Simulation summary

* ordered Sc0.75Al0.25N (P2/m, no. 10): HSE06 calculated E_gap 1.28 eV
* Sn4ZnSe5 (I4, no. 79): r²SCAN calculated E_gap 0.48 eV
* CoGaAl (P42/mmc, no. 131), +3% uniaxial strain along [001]: r²SCAN electronic density of states near the Fermi level (within about 0.2 eV) 0.483 states/eV per atom, strain energy per atom 11.35 meV per atom, uniaxial tensile stress (negative in compression) 8.125 GPa
* TiMo2SiN2 (P4mm, no. 99), on the lattice of CrMo2SiN2: LDA electronic density of states near the Fermi level (within about 0.2 eV) 0.852 states/eV per atom